{"compound": "RbMnAs", "space_group": "P4/nmm", "method": "r²SCAN+rVV10", "energy separation to the next band at the valence band maximum [eV]": 0.00, "smallest vertical gap to the next band up among states near the conduction band edge [eV]": 0.16, "minimum VB1–VB2 splitting over states near the VBM [eV]": 0.00}